DFT results

r2SCAN+U gives CuO6Sr2U in P4/mmm, tetragonal a density of 6.45 g/cm³ and an energy above competing phases of 151 meV/atom.
r²SCAN gives NaBrO4 in I41/a a density of 3.44 g/cm³, an energy above competing phases of 293 meV/atom and a cohesive energy of 2.62 eV/atom.
PBE predicts that CsFeO2 in I-42d, tetragonal has a density of 4.90 g/cm³, an energy above competing phases of 8 meV/atom and a cohesive energy of 4.46 eV/atom.
r²SCAN predicts that BiKO2 in P3_121, trigonal has a density of 6.56 g/cm³, an energy above competing phases of 120 meV/atom and a cohesive energy of 3.58 eV/atom.